Calculated properties

| Formula | Symmetry | Functional | Hole effective mass mh* in the (001) plane [m_e] | mh* along c [m_e] |
|---|---|---|---|---|
| tetragonal GdBiCu2O2S2 | No. 99 | DFT-r2SCAN | 2.3 | 7.0 |
| trigonal MgTcBr6 | No. 162 | r²SCAN+rVV10 | 3.2 | 2.5 |